Simulation summary

| compound | space group | system | method | remark | result |
|---|---|---|---|---|---|
| MoFe2Pt3 | No. 123 | - | DFT-r2SCAN | - | density of states N(E) averaged over approximately EF ± 0.2 eV 0.543 states/eV per atom; near-EF spin polarization -28.58 %; GH 117.4 GPa; modulus of elasticity (Hill average) 302.7 GPa; elastic stiffness coefficient c11 482.8 GPa; elastic stiffness coefficient c12 77.60 GPa |
| Y3ZnGa3Ge2 | No. 189 | - | DFT-HSE06 | doubtful: it includes the strain energy of another functional's geometry | enthalpy of formation -0.70 eV per atom |
| YNi2SiP | No. 107 | neutral Si monovacancy, 25-atom cell, from the pure elements | MACE-MPA-0 (machine-learned potential) | - | E_form 2.35 eV |
| PuPt2Si2 | P4/nmm | - | DFT-r2SCAN | not the ground state | density of states N(E) averaged over approximately EF ± 0.4 eV 0.847 states/eV per atom; near-EF spin polarization 46.19 %; maximum atom-resolved spin moment 5.021 μB |
| Ni8AgCu3Sn4 | No. 123 | - | r²SCAN+SOC | - | density of states N(E) averaged over approximately EF ± 0.4 eV 0.540 states/eV per atom |
| HfTiMoSi6 | No. 3 | Sc-for-Ti substitution, 1 in 4 | DFT-r2SCAN | - | density of states N(E) averaged over approximately EF ± 0.4 eV 0.277 states/eV per atom |
| Pd4BiAs3 | No. 44 | (1 0 0) surface plane, 9.7 Å film | DFT-HSE06 | - | calculated bandgap energy 0.00 eV |
| Y4Zn3Al | R-3m | (10-10) surface, 5.8 Å film | DFT-r2SCAN | - | surface energy 1.28 J/m2 |